Formula & Space group & Case & Theory & Result \\
\hline
A15 IrNb₃ (1 0 0) & - & terminated by a half-occupied layer of Nb, with Nb₂Ir beneath & r2SCAN & work function 4.10 eV \\
CdClS₂Sb & Pnma, No. 62 & In_Cd, in the growth that favours it most & r²SCAN with HSE06 band edges & formation energy with Fermi level at valence band top (charge +1) -1.33 eV; formation energy with Fermi level at valence band top (charge -1) 3.08 eV \\